formula	space group	system	method	remark	result
Y4SiAs2Se	I-4m2	-	r2SCAN meta-GGA	-	N(E) within ~0.4 eV of EF 0.162 states/eV per atom
Ni2CoTiSi2	P2_1/m	neutral Ti antisite on the Si site (TiSi) (7-fold site), simulation box of 24 atoms	HISS	-	N(E) within ~0.4 eV of EF 0.371 states/eV per atom
Ba4GeP	Fddd	Si substituting for Ge (SiGe), 1 out of 4	DFT (PBEsol)	-	N(E) within ~0.4 eV of EF 0.643 states/eV per atom
VIrRh2	P4/mmm	-	MVS	-	N(E) within ~0.4 eV of EF 0.674 states/eV per atom
WNbTiN3	P3m1	-	DFT-LDA	-	N(E) within ~0.4 eV of EF 0.304 states/eV per atom
SnGaMg14	P-6m2	-	HISS	-	N(E) within ~0.4 eV of EF 0.355 states/eV per atom
Ta10Ge5Si	F222	-	r2SCAN meta-GGA	-	N(E) within ~0.4 eV of EF 0.354 states/eV per atom
Ra2Si	Fm-3m	Ge substituting for Si (GeSi), 1 out of 8	DFT (PBEsol)	-	N(E) within ~0.4 eV of EF 0.578 states/eV per atom
RuNi3Al4	Cmmm	-	r2SCAN+SOC	-	N(E) within ~0.4 eV of EF 0.449 states/eV per atom
GaV4Ge	P4/mmm	-	r2SCAN meta-GGA	-	N(E) within ~0.4 eV of EF 0.722 states/eV per atom
In3Fe2Sr	Cmcm	Cu substituting for Fe (CuFe), 1 out of 8	r2SCAN+rVV10	not the ground state	N(E) within ~0.4 eV of EF 0.518 states/eV per atom; spin polarisation of the electronic states near the Fermi level -38.92 %; total spin moment per cell 18.8 μ_B; maximum local spin moment 2.951 μ_B
MoV	Fd-3m	neutral missing Mo atom (Va_{Mo}), simulation box of 32 atoms	HSE06 hybrid DFT	-	N(E) within ~0.4 eV of EF 0.770 states/eV per atom
SrPF	Cmcm	-	r2SCAN meta-GGA	-	N(E) within ~0.4 eV of EF 0.142 states/eV per atom
Ga12TiY3	P4/mmm	neutral Ga self-interstitial (Ga_{i}), simulation box of 32 atoms	HSE06 hybrid DFT	-	N(E) within ~0.4 eV of EF 0.336 states/eV per atom
TiAl3-type Pd3Ta	-	Re substituting for Pd (RePd) (site 2 of 2), with 16.7% rhenium	WC	-	N(E) within ~0.4 eV of EF 0.818 states/eV per atom
Al7Cu4Co3	P4/mmm	Zn substituting for Al (ZnAl) (site 1 of 4), with 14.3% zinc	DFT-LDA	-	N(E) within ~0.4 eV of EF 0.393 states/eV per atom; spin polarisation of the electronic states near the Fermi level -0.70 %; total spin moment per cell 0.219 μ_B; maximum local spin moment 0.195 μ_B
Ga3ZnPt4La2	P-4m2	neutral La antisite on the Ga site (LaGa) (5-fold site), simulation box of 30 atoms	DFT (PBEsol)	-	N(E) within ~0.4 eV of EF 0.601 states/eV per atom
Zn4ZrY	F-43m	-	DFT (PBEsol)	-	N(E) within ~0.4 eV of EF 0.947 states/eV per atom
AlZr6Mg	P4/mmm	-	AM05	-	N(E) within ~0.4 eV of EF 0.970 states/eV per atom
Mg2ZrPt3	P4/mmm	neutral Pt vacancy (next to 8 Mg and 4 Pt), 24-atom cell	r2SCAN meta-GGA	-	N(E) within ~0.4 eV of EF 0.486 states/eV per atom
NbCs2ClI5	I4mm	neutral missing I atom (VI) (site 1 of 2), simulation box of 36 atoms	r2SCAN meta-GGA	-	N(E) within ~0.4 eV of EF 0.796 states/eV per atom
LaGa2	Cmmm	under -2.4% of biaxial strain in the (11-20) plane	DFT (PBEsol)	-	N(E) within ~0.4 eV of EF 0.656 states/eV per atom
Zn4AuHf	P6/mmm	-	MS-PBEl	-	N(E) within ~0.4 eV of EF 0.348 states/eV per atom
PdNi3Rh8Ti4	I4/mmm	-	DFT (PBEsol)	-	N(E) within ~0.4 eV of EF 0.893 states/eV per atom; mixing enthalpy with respect to P4/mmm TiRh2Ni and P4/mmm TiRh2Pd 3.520 meV per atom
La2Co3PtAs4	P-4m2	neutral Co vacancy (4-fold site), 30-atom cell	DFT (PBEsol)	-	N(E) within ~0.4 eV of EF 0.539 states/eV per atom; spin polarisation of the electronic states near the Fermi level -4.56 %; total spin moment per cell 2.254 μ_B; maximum local spin moment 1.077 μ_B
Y5SbSe4	C2/m	P substituting for Se (PSe) (site 2 of 2), 1 out of 20	HSE06 hybrid DFT	-	N(E) within ~0.4 eV of EF 0.407 states/eV per atom
Hf5ZrV2N8	P4mm	Bi substituting for Hf (site 3 of 5), 10% Bi	MGGAC	-	N(E) within ~0.4 eV of EF 0.324 states/eV per atom; spin polarisation of the electronic states near the Fermi level 28.13 %; total spin moment per cell 7.548 μ_B; maximum local spin moment 1.853 μ_B
AlIn5As6	P-1	-	rev-vdW-DF2	-	N(E) within ~0.4 eV of EF 0.502 states/eV per atom
NbTaHfN3	P3m1	neutral missing Hf atom (VHf) (site 2 of 2), simulation box of 48 atoms	HISS	-	N(E) within ~0.4 eV of EF 0.184 states/eV per atom
GaTi2C MAX phase	P6_3/mmc	O substituting for C (OC), 1 out of 8	r2SCAN+D3(BJ)	-	N(E) within ~0.4 eV of EF 0.358 states/eV per atom
Ru3Co5Si8	R3	-	DFT (PBEsol)	-	N(E) within ~0.4 eV of EF 0.604 states/eV per atom; spin polarisation of the electronic states near the Fermi level -4.24 %; maximum local spin moment 0.214 μ_B
Pd2Ge	I4/mmm	neutral missing Pd atom (VPd), simulation box of 24 atoms	HSE06 hybrid DFT	-	N(E) within ~0.4 eV of EF 0.303 states/eV per atom